First-principles data

* LiCsGeF6 (space group P312): WC atomic volume 17 Å³ per atom
* Sn2NiRuV2 (space group I-42d): MACE-MPA-0 (machine-learned potential) atomic volume 18 Å³ per atom
* Ca4PAsBr2 (space group P2/m): r2SCAN+SOC atomic volume 28 Å³ per atom
* SnCsFBr2 (space group P21/m): r2SCANh+SOC atomic volume 32 Å³ per atom